Calculations on an In atom (neighbours O at 2.07, 2.07, 2.12, 2.13 and 2.19 Å; nearest metal Zn at 2.92 Å; 2.51 Å from the defect) at interstitial H (charge +1; as a hydroxyl; nearest metals Ga at 2.5 Å, In at 2.5 Å, Ga at 2.8 Å, Zn at 2.9 Å and In at 2.9 Å) in amorphous indium gallium zinc oxide with an atomic ratio of In:Ga:Zn = 2:1:3 with LAK ΔSCF on r2SCAN geometries (remark: not checked against measurements; a learned potential made the glass; without the cell's charged background, about 0.2 eV higher per unit of positive charge) yield a core-level In 3d binding-energy shift (relative to its element's mean in the defect-free film) of 0.10 eV. With HSE06 ΔSCF, we obtain for an In atom (bonded to 4 O at 2.08 to 2.14 Å and 1 Cl at 2.57 Å; bonded to the added Cl; 0.6 Å into the amorphous InGaZnO4 from the interface) at an O vacancy with added Cl (charge +1; 1.5 Å into the amorphous InGaZnO4 from the interface) in a stack of amorphous SiO2 on amorphous InGaZnO4 (remark: atoms' shifts narrowly missed their lab check; one small model of the interface) a core-level In 3d binding-energy shift (relative to the mean line inside the amorphous InGaZnO4 without the defect) of 1.82 eV. Calculations on an In atom (neighbours O at 2.11, 2.12, 2.14 and 2.36 Å; H at 1.78 Å; nearest metal Ga at 3.04 Å; 1.78 Å from the defect) at interstitial H (charge -1; as H on metal; nearest metals In at 1.8 Å, In at 2.0 Å, Ga at 2.4 Å, Ga at 3.3 Å and Ga at 3.6 Å) in amorphous In-Ga oxide (In:Ga = 2:1) with r2SCAN ΔSCF (remark: not checked against measurements; a learned potential made the glass; usually not the lowest form at this charge; without the cell's charged background, about 0.2 eV higher per unit of positive charge) yield a core-level In 3d binding-energy shift (relative to its element's mean in the defect-free film) of -0.03 eV. With HSE06 ΔSCF on r2SCAN geometries, we obtain for an In atom (with a share of the trapped electrons; neighbours O at 2.06, 2.13, 2.16 and 2.21 Å; nearest metal In at 3.02 Å; 2.19 Å from the defect) at an O vacancy (charge 0; the missing O was bonded to 3 In; nearest metals In at 1.8 Å, In at 1.9 Å, In at 2.2 Å, Zn at 3.4 Å and Zn at 3.5 Å) in amorphous In-Zn mixed oxide with a molar In-to-Zn ratio of 5:1 (remark: not checked against measurements; a learned potential made the glass; it may ionize in a larger cell; includes a lasting rearrangement of the glass) a core-level In 3d binding-energy shift (relative to its element's mean in the defect-free film) of 0.21 eV.